Calculations on LiAg₄Cl₇ (#8) with DFT (r2SCAN) yield a magnetic moment per atom of 0.09 Bohr magnetons per atom.